DFT results

NaVWO6 [P-1] by hybrid DFT (HSE06) -> calculated band-gap energy 4.37 eV
BiLuO₂I₂ [P4mm, no. 99] by hybrid DFT (HSE06) -> calculated band-gap energy 2.73 eV
Ca₂TlCsBr₆ [Fm3̄m, no. 225] by HSEsol -> calculated band-gap energy 4.52 eV
TbAuIn [P63mc] by DFT (r2SCAN) (remark: 4f levels left out) -> calculated band-gap energy 0.00 eV
AlScMnO₄ [R3m, no. 160] by r2SCAN+U -> calculated band-gap energy 2.98 eV
calcium gallate [P2₁/m, no. 11] by r2SCAN+rVV10 -> calculated band-gap energy 4.04 eV
Sn₂AuCs₃Sb₂ [Cmm2, no. 35] by hybrid DFT (HSE06) -> calculated band-gap energy 1.60 eV
SnZrO₄ [P2/c, no. 13] by hybrid DFT (HSE06) -> calculated band-gap energy 5.25 eV
TaTl₂KTe₄ [I4̄2m, no. 121] by hybrid DFT (HSE06) -> calculated band-gap energy 2.13 eV
barium thioaluminate [Ama2, no. 40], start: r²SCAN by GW (G₀W₀@r2SCAN) -> calculated band-gap energy 5.56 eV [measured: BaAl2S4 (cubic, Pa-3): band gap 4.1 eV]
BiVO4 [C2] by DFT-PBE -> calculated band-gap energy 3.03 eV
NaKO [P4/nmm, no. 129], start: HSE06 by GW (G₀W₀@HSE06) -> calculated band-gap energy 5.26 eV
NaPO3 [P212121] by hybrid DFT (HSE06) -> calculated band-gap energy 7.03 eV
tetragonal thallium indium diselenide [I4/mcm, no. 140], start: r²SCAN by GW (G₀W₀@r2SCAN) -> calculated band-gap energy 1.53 eV [measured: band gap 1.1 eV]
Sn₂TlFrPo₆ [P1, no. 1] by hybrid DFT (HSE06) -> calculated band-gap energy 0.80 eV
Co₂SrO₄ [Ama2, no. 40] by r2SCAN+U -> calculated band-gap energy 1.44 eV
BaIr [Pm-3m] by DFT-PBE -> calculated band-gap energy 0.00 eV
CuLi₅N₂ [Pmmm, no. 47] by DD-r2SCANH with spin-orbit coupling -> calculated band-gap energy 1.14 eV
Tl₃Cs₂I₆Br [P4mm, no. 99] by hybrid DFT (HSE06) -> calculated band-gap energy 1.14 eV
ScTmTeS₂ [C2/m, no. 12] by hybrid DFT (HSE06) (remark: 4f levels left out) -> calculated band-gap energy 2.01 eV
Bi₅Br₉F₆ [P31m, no. 157] by DFT-PBE -> calculated band-gap energy 3.09 eV
anhydrite II (calcium sulfate) by GW (G₀W₀@r2SCAN) -> calculated band-gap energy 9.68 eV
Na2SiO3 [Cmc21], no spin by hybrid DFT (HSE06) -> calculated band-gap energy 5.69 eV
WFeP2 [P63/mmc] by DFT (r2SCAN) -> calculated band-gap energy 0.00 eV
ThSO₇Se [Pmn2₁, no. 31] by hybrid DFT (HSE06) -> calculated band-gap energy 6.43 eV
Mg₂Sr₂LiAs₃ [P6₃/mmc, no. 194] by hybrid DFT (HSE06) -> calculated band-gap energy 1.75 eV
chromium antimonate [Cmmm, no. 65] by DFT-PBE -> calculated band-gap energy 0.43 eV
WLa₂O₆ [I4̄2m, no. 121] by hybrid DFT (HSE06) -> calculated band-gap energy 5.69 eV
SiAsH [R3̄, no. 148] by hybrid DFT (HSE06) -> calculated band-gap energy 2.78 eV
K2MnS2 [P42/mcm] by DFT (r2SCAN) -> calculated band-gap energy 2.70 eV
KHgP [P63/mmc] by HSEsol -> calculated band-gap energy 0.00 eV
BaCuAs [P63/mmc] by hybrid DFT (HSE06) -> calculated band-gap energy 0.16 eV